Computed values

Q: What does PBEsol give for CsCu₂Cl₃ (Cmcm) ((001)-plane biaxial strain: +1.5%)?
A: The hole mass (harmonic mean over directions) is 3.183 m_e, the energy relative to the unstrained cell is 0.266 meV/atom and the mean in-plane stress, positive in tension is 0.241 GPa.